Computed values

Boltzmann equation in PET-MAD, on a structure that the potential relaxed and DFT didn't run on NaCuO2 (Cmcm), temperature: 300 finished: wave-like tunneling fraction of κ_L at 300 K from the Boltzmann transport equation with a machine learning potential = 4.34 %, τ_4ph⁻¹/τ_tot⁻¹ for heat-carrying phonons at T = 300 K (machine-learned potential, Boltzmann equation) = 14.5 %, phonon MFP at 50% of cumulative κ_L at 300 K from the Boltzmann transport equation with an MLIP = 10.2 nm, a-axis lattice thermal conductivity at 300 K (BTE, machine-learned potential) = 4.05 W/m-K, lattice thermal conductivity κ_b at 300 K from BTE calculations with an ML potential = 4.55 W/m-K, c-axis lattice thermal conductivity at 300 K from the Boltzmann transport equation with a machine-learned potential = 18.44 W/m-K
r²SCAN run on orthorhombic thallium tantalum tungsten oxide (TlTaWO₆) (Ima2, No. 46) finished: magnetic moment = 0.00 μB per atom
r²SCAN run on cubic magnesium titanium nitride (MgTi₃N₄) (Pm3̄m, No. 221) finished: cell volume per atom = 9.5 Å³/atom
r2SCAN+U run on monoclinic Mn₅H₂F₈ (C2/m, No. 12) finished: theoretical smallest direct band-gap energy E_g,dir = 3.20 eV
r²SCAN run on cubic lutetium gold antimonide (Lu₃Au₃Sb₄) (I4̄3d, No. 220) finished: shear modulus of elasticity = 41 GPa, Young's modulus = 108 GPa
r²SCAN run on tetragonal La₂Lu₆Ga intermetallic (I4/mmm, No. 139) finished: heat of formation = -0.09 eV per atom
HSE06 with independent particles run on monoclinic IrSnGaPtS₂ (P2₁, No. 4), wavelength: 248 finished: α_HSE06(248 nm) = 108.59 per μm, HSE06 high-frequency dielectric constant in the independent-particle approximation = 13.70
HSE06 run on tetragonal OsInGa₂ intermetallic (P4̄2₁m, No. 113) finished: theoretical smallest direct band-gap energy E_g,dir = 1.22 eV
r²SCAN run on monoclinic La₂LuB₃O₉ (P2₁/c, No. 14), (011) slab finished: surface energy γ = 0.81 J/m^2
r²SCAN run on trigonal MgSc₄B₄ON₂ (P3̄m1, No. 164) finished: r2SCAN resistivity of a square wire of width 8 nm at 300 K, including any spin-orbit correction = 35.6 μΩ-cm, Drude momentum relaxation time of electrons at 300 K in r2SCAN, with any spin-orbit coupling correction included = 20.2 fs, electrical resistivity due to phonon scattering at 77 K in the Ziman approximation, using r2SCAN with any correction for spin-orbit interaction = 0.69 μΩ-cm, unscreened plasma frequency (r2SCAN, spin-orbit corrected where applicable) = 3.37 eV, relative increase in electron-phonon resistivity with temperature at 300 K in r²SCAN (spin-orbit correction included, if any) = 0.534 % per K, electrical resistivity anisotropy ratio (max/min) = 3.17
HSE06 run on orthorhombic Be₂CuBS₄ (Pmc2₁, No. 26) finished: theoretical smallest direct band-gap energy E_g,dir = 3.75 eV
r2SCAN+rVV10 run on CdCr2Te3 (I-4m2) finished: cell volume per atom = 31.4 Å³/atom
r²SCAN run on monoclinic zirconium titanium nitride (ZrTi₃N₃) (C2/m, No. 12), (001) slab finished: surface energy γ = 2.16 J/m^2
r2SCAN+rVV10 run on monoclinic CuLiAsP₃ (P2₁, No. 4) finished: volumetric mass density = 3.79 g/cm3, decomposition energy ΔE_d (compound minus competing phases) = 26 meV/atom, cohesive energy per atom = 3.51 eV per atom
r²SCAN run on cubic neodymium thorium boride (Nd₇ThB₄₈) (Pm3̄m, No. 221) finished: heat of formation = -0.54 eV per atom
HSE06 run on tetragonal magnesium arsenide (Mg₃As₂) (P4₂/nmc, No. 137) finished: hole Fermi surface complexity factor (HSE06) = 1.1, smallest eigenvalue of the HSE06 hole effective mass tensor = 1.07 m₀, HSE06 hole effective mass along the heaviest direction = 1.32 m₀, minimum vertical separation between the two highest valence bands near the VBM (HSE06) = 0.04 eV, assured hole Fermi surface complexity factor (HSE06) = 1.1, assured DOS mass m_d* for holes from HSE06 = 1.25 m₀